First-principles data

LaMg5Sb4 (space group P-3m1) was studied in r²SCAN+rVV10, where its computed bandgap equals 0.00 eV.